Calculated properties

crystal & method & remark & segregation energy relative to the same defect in bulk RuAl (negative = favourable) [eV] \\
\hline
diffusion of the Al vacancy along the Σ5 (210)[001] symmetric tilt grain boundary in CsCl-type RuAl & PBEsol & not checked against measurements; not relaxed in its magnetic state & -1.19 \\